With r2SCAN, we obtain for As1 K1 O7 P2 [C2/c, no. 15] a mean atomic volume of 14.6 Å^3/atom.

Calculations on O4 Si1 V2 [Fd3̄m, no. 227] (temperature: 300, grain: 20) with r2SCAN+U (remark: without scattering by spins) yield a r2SCAN+U Boltzmann-transport lattice thermal conductivity κ_l along the highest-κ direction at room temperature of 35.50 W m-1 K-1, an average κ_L at room temperature without isotope scattering (r2SCAN+U, phonon BTE) of 35.57 W m-1 K-1, a lattice thermal conductivity along the a axis at room temperature from the Boltzmann transport equation with r2SCAN+U of 35.50 W m-1 K-1, a r2SCAN+U phonon thermal conductivity in the b direction at room temperature from the Boltzmann transport equation of 35.50 W m-1 K-1 and a lattice thermal conductivity along the c axis at room temperature (BTE, r2SCAN+U) of 35.50 W m-1 K-1.

Calculations on O4 W1 Zr1 [I4₁/amd, no. 141] with r2SCAN+U yield a calculated direct gap E_g^dir of 3.07 eV.

With r2SCANh, we obtain for ordered Hg₀.₂₅Zn₀.₇₅SiAs₂ [P4̄, no. 81] a static relative permittivity of 13.0.

With r2SCAN+rVV10, with HSE06's ε∞, we obtain for rambergite (MnS) a static relative permittivity of 7.5. In the lab, it shows a static permittivity of 8.2 (γ).

Calculations on N1 Sc3 Zn1 [Pm3̄m, no. 221] with r2SCAN yield a B_0 of 114 GPa.

Calculations on Bi1 Cu1 O1 S1 [P4/nmm, no. 129] with r2SCAN+rVV10 yield a ρ of 8.42 g/cm³, an energy above the convex hull of competing phases of -32 meV per atom and a cohesive energy of 3.96 eV atom⁻¹.

Calculations on the (001) surface of Ba2TiNb2WO12 [P1] with r2SCAN+rVV10 yield a surface energy σ of 0.97 J m-2.